Simulation summary

intermetallic CaNi2Ga2 (P4/nmm, no. 129) | r²SCAN | a-axis length: 4.148 Å | lattice constant c: 9.540 Å | ρ: 6.006 g/cm^3 | average nearest-neighbor distance: 2.532 Å | shortest interatomic contact: 2.376 Å
yttrium copper telluride (Y2Cu2Te) (P-6m2, no. 187), Mn-for-Cu substitution (Mn_Cu) (site 2 of 2), 25% Mn doping | r²SCAN | a-axis length: 4.131 Å | lattice constant c: 8.014 Å | mean dopant-site bond length (CN = 3): 2.385 Å | volume change per atom: 2.293 %
Ge4S3Se5Sn4 (Pm, no. 6) | r2SCAN+rVV10 | a-axis length: 9.016 Å | lattice parameter b: 3.905 Å | lattice constant c: 11.12 Å
chromium gallium carbide MAX phase (P6_3/mmc, no. 194), Au-for-Ga substitution (Au_Ga), substitution level 1/8 | GGA-PBEsol | a-axis length: 2.830 Å | lattice constant c: 12.53 Å | mean dopant-site bond length (CN = 12): 2.760 Å | volume change per atom: 1.129 %
Pb3SeSn3Te5 (P2/m, no. 10), Al-for-Pb substitution (Al_Pb) (next to 6 Te), substitution level 1/6 | r²SCAN | a-axis length: 7.741 Å | lattice parameter b: 4.498 Å | lattice constant c: 10.94 Å | mean dopant-site bond length (CN = 6): 2.977 Å | volume change per atom: -3.018 %
intermetallic Sr2Pd6Sn (C2/m, no. 12) | r²SCAN | a-axis length: 10.13 Å | lattice parameter b: 5.832 Å | lattice constant c: 6.346 Å | ρ: 8.540 g/cm^3 | average nearest-neighbor distance: 2.733 Å | ∠(a, c) of the conventional cell: 104.7 degrees
Ga2In2Se3Te (P1, no. 1), Ge-for-Ga substitution (Ge_Ga) (next to 1 Ga and 3 Se), substitution level 1/8 | r2SCAN+D3(BJ) | a-axis length: 3.988 Å | lattice parameter b: 6.923 Å | lattice constant c: 8.610 Å | mean dopant-site bond length (CN = 4): 2.599 Å | volume change per atom: 0.328 %
tungsten difluoride dioxide (WO2F2), isolated sheet | GGA-PBEsol (remark: doubtful) | a-axis length: 3.725 Å | lattice parameter b: 6.622 Å